## β-Si3N4(0001) slab with surface densities of 6.0 nm⁻² for Cl and 6.0 nm⁻² for NH, (cyclopentadienyl)tris(dimethylamido)hafnium adsorbed, 1.50 nm² cell
transition-state theory on HSE06-D3(BJ)//r2SCAN+rVV10 results
remark: not checked against measurements
log10 of the rate constant of molecular desorption in s⁻¹ (150 °C): 11.7

## amorphous HfO2 surface with 6.7 OH per nm², after dissociative adsorption Mo(cht)(CO)3 → Mo(cht)(CO)2* + CO, H2 adsorbed, 1.19 nm² cell
transition-state theory on optB88-vdW//r2SCAN+rVV10 results
remark: not checked against measurements; one patch of a glass that a learned potential made; the precursor's own reaction is doubtful; the reference surface relaxed to a lower form
log10 of the rate constant of molecular desorption in s⁻¹ (150 °C): 12.9
log10 of the rate constant of molecular desorption in s⁻¹ (250 °C): 13.0
log10 of the rate constant of molecular desorption in s⁻¹ (350 °C): 13.0
log10 of the rate constant of molecular desorption in s⁻¹ (450 °C): 13.0

## amorphous MoO3 surface bearing 4.1 OH groups per square nanometer, a model of the native oxide on Mo metal, MoO2Cl2 adsorbed on a full inhibitor layer of acetic acid (bound by AcOH + OH* → C2H3O2* + H2O; 4.1 per nm²), less one molecule per cell,, 1.46 nm² cell
transition-state theory on HSE06-D3(BJ)//r2SCAN+rVV10 results
remark: not checked against measurements; a structure isn't fully relaxed; one patch of a glass that a learned potential made; the reference layer relaxed to a lower form; with estimated vibrations
log10 of the rate constant of molecular desorption in s⁻¹ (250 °C): 11.9

## clean Cu(100) surface, tricarbonyl(trimethylenemethane)ruthenium adsorbed on a full inhibitor layer of aniline (bound by aniline → C6H6N* + ½ H2; 3.9 per nm²), less one molecule per cell,, 1.01 nm² cell
transition-state theory on rev-vdW-DF2//r2SCAN+rVV10 results
remark: not checked against measurements; with estimated vibrations
log10 of the rate constant of molecular desorption in s⁻¹ (150 °C): 12.0

## bare W(110), tricarbonyl(trimethylenemethane)ruthenium adsorbed on a full inhibitor layer of butanal (bound by butanal → C4H7O* + ½ H2; 4.0 per nm²), less one molecule per cell,, 1.48 nm² cell
transition-state theory on rev-vdW-DF2//r2SCAN+rVV10 results
remark: not checked against measurements; it binds more strongly between the inhibitors; with estimated vibrations
log10 of the rate constant of molecular desorption in s⁻¹ (150 °C): 8.9
log10 of the rate constant of molecular desorption in s⁻¹ (250 °C): 11.1
log10 of the rate constant of molecular desorption in s⁻¹ (350 °C): 12.5

## bare Ru(0001), (cyclopentadienyl)tris(dimethylamido)hafnium adsorbed on a full inhibitor layer of butyltrihydroxysilane (bound by Si(nBu)(OH)3 → SiC4H11O3* + ½ H2; 5.1 per nm²), 1.57 nm² cell
transition-state theory on rev-vdW-DF2//r2SCAN+rVV10 results
remark: not checked against measurements; with estimated vibrations
log10 of the rate constant of molecular desorption in s⁻¹ (150 °C): 12.8

## bare TiN(100), SiH3(NSi2H6) adsorbed on a full inhibitor layer of butanethiol (bound by BuSH → C4H9S* + ½ H2; 5.6 per nm²), less one molecule per cell,, 1.78 nm² cell
transition-state theory on optB88-vdW//r2SCAN+rVV10 results
remark: not checked against measurements; its electronic state is in doubt; the reference layer relaxed to a lower form; with estimated vibrations
log10 of the rate constant of molecular desorption in s⁻¹ (150 °C): 10.7
log10 of the rate constant of molecular desorption in s⁻¹ (250 °C): 11.7
log10 of the rate constant of molecular desorption in s⁻¹ (350 °C): 12.4

## silicon (100)-(2×1) surface in which every dimer carries one NH2 group and one hydrogen atom (NH2 always on the same side of the row), (cyclopentadienyl)tris(dimethylamido)hafnium adsorbed, 1.18 nm² cell
transition-state theory on rev-vdW-DF2//r2SCAN+rVV10 results
remark: not checked against measurements
log10 of the rate constant of molecular desorption in s⁻¹ (150 °C): 12.7

## bare Mo(110), H2 adsorbed on a full inhibitor layer of iodoethane (bound by EtI → C2H5* + I*; 2.6 per nm²), 1.54 nm² cell
transition-state theory on optB88-vdW//r2SCAN+rVV10 results
remark: r2SCAN+rVV10 missed its lab check on layers' densities and losses
log10 of the rate constant of molecular desorption in s⁻¹ (150 °C): 11.8
log10 of the rate constant of molecular desorption in s⁻¹ (250 °C): 11.8
log10 of the rate constant of molecular desorption in s⁻¹ (350 °C): 11.8
log10 of the rate constant of molecular desorption in s⁻¹ (450 °C): 11.7

## methyl-terminated amorphous SiO2 with residual OH (2.8 Si-CH3 and 1.4 OH per nm²), a model of SiOCH, TiI4 adsorbed on a full inhibitor layer of (dimethylamino)trimethylsilane (bound by SiMe3(NMe2) + H* → SiC3H9* + C2H7N; 0.7 per nm²), 1.45 nm² cell
transition-state theory on HSE06-D3(BJ)//r2SCAN+rVV10 results
remark: not checked against measurements; one patch of a glass that a learned potential made; the slab may have a lower form; with estimated vibrations
log10 of the rate constant of molecular desorption in s⁻¹ (250 °C): 9.5
log10 of the rate constant of molecular desorption in s⁻¹ (400 °C): 11.3
log10 of the rate constant of molecular desorption in s⁻¹ (550 °C): 12.4

## Si0.5Ge0.5(100)-2×1 surface with one hydrogen atom bonded to each end of every dimer, Si3H8 adsorbed, 1.22 nm² cell
transition-state theory on ωB97M-V//r2SCAN+rVV10 results
remark: not checked against measurements; one random arrangement of the alloy
log10 of the rate constant of molecular desorption in s⁻¹ (150 °C): 10.7
log10 of the rate constant of molecular desorption in s⁻¹ (250 °C): 11.9
log10 of the rate constant of molecular desorption in s⁻¹ (350 °C): 12.7

## AlN(0001), with NH2 on three in four of the top Al atoms and NH3 on the rest, carrying the product of N-H* + Ru(EtCp)(NC4H4) → N-Ru(EtCp)* + pyrrole, H2 adsorbed, 1.00 nm² cell
transition-state theory on rev-vdW-DF2//r2SCAN+rVV10 results
remark: not checked against measurements; the polar slab has an unscreened field; the precursor's own reaction is doubtful
log10 of the rate constant of molecular desorption in s⁻¹ (150 °C): 12.6
log10 of the rate constant of molecular desorption in s⁻¹ (250 °C): 12.6
log10 of the rate constant of molecular desorption in s⁻¹ (350 °C): 12.6
log10 of the rate constant of molecular desorption in s⁻¹ (450 °C): 12.6

## amorphous Al2O3 with 7.2 F per nm², tricarbonyl(trimethylenemethane)ruthenium adsorbed on a full inhibitor layer of aniline (bound by aniline → aniline*; 0.9 per nm²), 1.11 nm² cell
transition-state theory on rev-vdW-DF2//r2SCAN+rVV10 results
remark: not checked against measurements; one patch of a glass that a learned potential made; the slab has a lower form; with estimated vibrations
log10 of the rate constant of molecular desorption in s⁻¹ (150 °C): 12.3

## H-terminated Ge(100)-(2×1), one H per surface dimer atom, aniline adsorbed, 1.28 nm² cell
transition-state theory on HSE06-D3(BJ)//r2SCAN+rVV10 results
remark: not checked against measurements
log10 of the rate constant of molecular desorption in s⁻¹ (150 °C): 11.4
log10 of the rate constant of molecular desorption in s⁻¹ (250 °C): 12.3
log10 of the rate constant of molecular desorption in s⁻¹ (350 °C): 12.9

## amorphous TiO2 with 4.1 OH per nm², carrying the product of O-H* + RuCpEt(CO)2 → O-Ru(C5H5)(CO)2* + C2H6, H2 adsorbed, 1.46 nm² cell
transition-state theory on ωB97M-V//r2SCAN+rVV10 results
remark: not checked against measurements; one patch of a glass that a learned potential made
log10 of the rate constant of molecular desorption in s⁻¹ (150 °C): 12.9
log10 of the rate constant of molecular desorption in s⁻¹ (250 °C): 13.0
log10 of the rate constant of molecular desorption in s⁻¹ (350 °C): 13.0
log10 of the rate constant of molecular desorption in s⁻¹ (450 °C): 13.0

## Cu2O(100) with 5.6 bridging OH per nm² (a model of copper's native oxide), carrying the product of Mo(C6H6)2 → C12H11Mo* + H* (by C-H scission), H2 adsorbed, 1.43 nm² cell
transition-state theory on HSE06-D3(BJ)//r2SCAN+rVV10 results
remark: not checked against measurements; the precursor's own reaction is doubtful
log10 of the rate constant of molecular desorption in s⁻¹ (150 °C): 12.7
log10 of the rate constant of molecular desorption in s⁻¹ (250 °C): 12.8
log10 of the rate constant of molecular desorption in s⁻¹ (350 °C): 12.9
log10 of the rate constant of molecular desorption in s⁻¹ (450 °C): 12.9